DFT results

Task: estimate the r2SCAN+rVV10 result for Cu$_2$KClF$_5$ (Ima2).
Answer: enthalpy of formation -1.95 eV/atom

Q: What does r2SCAN give for Nb$_4$Ta$_3$B$_2$C$_6$ (R$\bar{3}$m)?
A: The enthalpy of formation is -0.70 eV/atom.

Q: What does r2SCAN+U give for CrRb$_2$Br$_4$ (P4/mmm)?
A: The enthalpy of formation is -1.56 eV/atom.

Q: What does PBE give for GaAlP2 (I-42d)?
A: The enthalpy of formation is -0.53 eV/atom.

Task: estimate the r2SCAN+rVV10 result for SnTl$_6$I$_{10}$ (R3).
Answer: enthalpy of formation -0.61 eV/atom

Task: estimate the r2SCAN result for BeFeSc$_2$Si (C2/m).
Answer: enthalpy of formation -0.40 eV/atom

Q: What does r2SCAN+U+rVV10 give for V2Br5Cl (P1)?
A: The enthalpy of formation is -1.12 eV/atom.

Task: estimate the r2SCAN+rVV10 result for Hf$_2$Br$_6$Cl (C2/m).
Answer: enthalpy of formation -1.60 eV/atom